LMBJ gives MgSrBaSi2O7 (space group P21) (remark: doubtful) a mh* (harmonic average over directions) of 6.364 mₑ.